DFT results

- 4H-silicon carbide (space group P6₃mc, hexagonal), pair made of a H interstitial and a vanadium atom occupying a Si lattice site, 4H polytype, charge -2, spin 1, on the quasi-cubic site of Si, about Cs symmetry, nucleus: Si with 4 C at 1.83 to 1.90 Å, 3.16 Å from the atom with the most spin, mean of 3 alike: PBEsol on HSE06 geometries (remark: the isotropic part lacks core polarization) A_iso(²⁹Si) -23.9 MHz, anisotropic ²⁹Si hyperfine constant b (A∥ = a + 2b) -0.56 MHz
- diamond cubic silicon, pair made of a Na interstitial and substitutional Au (Naᵢ–Au_Si), charge -1, spin 1/2, about C1 symmetry, nucleus: Si with 3 Si at 2.34 to 2.42 Å, 1 Au at 2.50 Å and 1 Na at 2.77 Å, with the most spin: r2SCAN on HSE06 geometries (remark: the isotropic part lacks core polarization) A_iso(²⁹Si) -201 MHz, anisotropic ²⁹Si hyperfine constant b (A∥ = a + 2b) -30.6 MHz